Calculated properties

Compound; System; Method; Remark; Core-level Ti 2p3/2 binding-energy shift (relative to Ti bonded to 4 O in gaseous Ti(OiPr)4) [eV]
amorphous Al2O3 with 7.2 OH per nm²; Ti atom (bonded to 4 O, and to O of the surface) of intact adsorbed Ti(OiPr)4, coverage 0.45 per nm²; PBEsol ΔSCF on r2SCAN+rVV10 geometries; "not checked against measurements; one small patch, and a learned potential made the glass; the surface is metastable, as it has a lower form; a bond of the surface opens; less sure, as electrons probably drifted into a level that the hole pulls down; less sure for a transition metal in a compound"; 0.74